Calculated properties

At the r2SCAN+rVV10 level, the etch step (*O)3Si(OH) + HF(g) + H2O(g) → (*O)2SiF(OH) + *OH + H2O(g) (HF breaking the Si-O back bond, with H2O as the proton's relay) on α-cristobalite SiO2(101) with 4.9 single silanols per nm² (1.63 nm² cell) shows a r(Si-F) at the TS, bond formed of 1.72 Å, a O-H distance at the transition state (a bond that the reaction forms, shorter of two) of 0.98 Å, a O-H distance at the transition state (a bond that the reaction forms, longer of two) of 1.37 Å, a fluorine-hydrogen distance in the transition-state geometry, for the bond that breaks of 1.74 Å, an oxygen-hydrogen distance in the transition-state geometry, for the bond that breaks of 1.10 Å and a silicon-oxygen distance in the transition-state geometry, for the bond that breaks of 1.77 Å.